{"compound": "bare Ru(0001) vs. methylated amorphous SiO₂ standing in for SiOCH, σ(Si-CH₃) = 2.8 nm⁻², σ(OH) = 1.4 nm⁻²", "system": "initial uptake of tricarbonyl(trimethylenemethane)ruthenium after the inhibitor butylamine (100 Pa; a full layer wherever it stays), precursor pressure of 10 Pa", "method": "transition-state theory on rev-vdW-DF2//r²SCAN+rVV10 (no better than guessing on published processes)", "remark": "this method missed its lab check on sticking probabilities; first steps on ideal surfaces, not a film's selectivity; one patch of a glass that a learned potential made; the slab may have a lower form; this approach missed its lab check on selectivity; uptake on Ru(0001) is rough; uptake on SiOCH may be too low", "base-10 logarithm of the uptake rate on Ru(0001) relative to SiOCH at 150 °C": 6.7}